Computed values

Th2PaP4 (space group I-42d), (211) surface / DFT (r2SCAN) / surface energy γ: 1.23 J m-2
(CO2)(SO2F2) (space group Cmm2), (113) facet / r2SCAN+rVV10 / surface energy γ: 0.12 J m-2